Calculated properties

Formula & Space group & Case & Theory & Result \\
\hline
RhTi₃V₄S₁₄ & P1 & - & DFT (r2SCAN) & E_form -1.23 eV per atom \\
Sn₂(AsO₄)(PO₄)(OH)₂·2H₂O & P1 & - & DFT (r2SCAN) & self-trapped hole level depth 2.49 eV; E_ST (hole) 1.00 eV; O-centered hole polaron level depth 2.49 eV \\
Ca₇Mn₁₆SiAs₁₆ & Cm & - & DFT (r2SCAN) & maximum atomic magnetic moment μ_max 4.09 μB; magnetisation μ_0M 0.00 T; ferromagnetic stabilization energy relative to the lowest competing magnetic order -310 meV per magnetic atom \\
Mn4RuSiB2 & I4/mcm & (103) surface & DFT (r2SCAN) & surface energy per unit area 2.24 J m-2 \\
V₂WSi & P4₂/mmc & - & DFT (r2SCAN) & modulus of elasticity in shear 137 GPa; modulus of elasticity 346 GPa \\
Ni(IO3)2 & Pa-3 & - & r²SCAN+U & modulus of elasticity in shear 9 GPa; modulus of elasticity 25 GPa \\
Cu₂ThTi₂O₇ & Cmcm & - & hybrid DFT (HSE06) & volume per atom 12.2 Å3/atom \\
CsZr3Bi5 & P6/mmm & - & r²SCAN+rVV10 & net magnetization 0.00 μB per atom \\
α-dilanthanum trisulfide & - & - & r²SCAN+rVV10 & Wulff-averaged surface energy 0.84 J m-2; surface area fraction of the dominant form on the equilibrium crystal shape 30 %; equilibrium morphology flatness 1.16; elongation of the crystal's equilibrium form 1.31; ECS sphericity 0.93; ΔE_f (5 nm particle) -2.370 eV per atom \\
IrCuGa₂(111) slab & Cmme & - & DFT (r2SCAN) & surface energy per unit area 1.27 J m-2 \\
Mg₄CdZnTe₂Se₄ & P2₁ & - & hybrid DFT (HSE06) & calculated band-gap energy 2.19 eV \\
TlAuSe & Cmcm & - & DFT (r2SCAN) & crystallographic density D_x 8.97 g/cm3; ΔE vs. competing phases 32 meV per atom; atomization energy per atom 2.98 eV per atom \\
V₃O & C2/m & - & DFT (PBEsol) & bulk modulus K 238 GPa \\
Sr₂IrO₃ & Immm & - & DFT (r2SCAN) & crystallographic density D_x 7.60 g/cm3; ΔE vs. competing phases 97 meV per atom; atomization energy per atom 5.39 eV per atom \\
SrCaCu₄(121) slab & Imm2 & - & DFT (r2SCAN) & surface energy per unit area 0.77 J m-2 \\
PbBi₂Sc₂SnO₁₂(010) slab & Cmm2 & - & band alignment in G0W0 (on r²SCAN's bands) & ionization energy (G0W0) 8.87 eV; EA (G0W0, most stable surface) 6.70 eV \\